DFT results

[r2SCAN] Pd5S2 (P-1): a-axis length = 5.488 Å, cell parameter along the b axis = 5.828 Å, lattice parameter c = 7.352 Å
[AM05] Pd2Si (palladium silicide) (P31m, no. 157), Ca incorporated on the Pd sublattice (4-fold site), 1 in 18 (remark: doubtful: it includes the strain energy of another functional's geometry): energy of substitution = 2.27 eV
[r2SCAN] Ag3 Al2 Cu1 (P4mm, no. 99): V/N = 15.5 Å³ per atom
[LDA] AlBN2 (P-4m2), (100) surface, 4.2 Å film (remark: doubtful: it includes the strain energy of another functional's geometry): E_surf = 2.98 J m⁻²